Calculated properties

According to r²SCAN, ZrIr [Cmcm] has a number of 4d electrons per zirconium atom in filled states of 3.0, an occupied Zr 4d band center relative to the Fermi level of -2.78 eV, a number of 5d electrons per iridium atom in filled states of 8.0 and an occupied Ir 5d band center relative to the Fermi level of -2.99 eV.
According to r²SCAN, V5Cr4Co [P4/mmm] has a number of 3d electrons per vanadium atom in filled states of 3.9, an occupied V 3d band center relative to the Fermi level of -1.74 eV, a number of 3d electrons per chromium atom in filled states of 5.2, an occupied Cr 3d band center relative to the Fermi level of -1.68 eV, a number of 3d electrons per cobalt atom in filled states of 7.8 and an occupied Co 3d band center relative to the Fermi level of -2.50 eV.
At the r2SCAN+U level, Lu2V2O7 [P1] shows a number of 2p electrons per oxygen atom in filled states of 4.9 and a band center ε_2p − E_VBM of occupied O states of -4.69 eV.
According to r²SCAN, SrCaAl2 [Amm2] has a number of 3p electrons per aluminum atom in filled states of 2.9 and an occupied Al 3p band center relative to the Fermi level of -1.44 eV.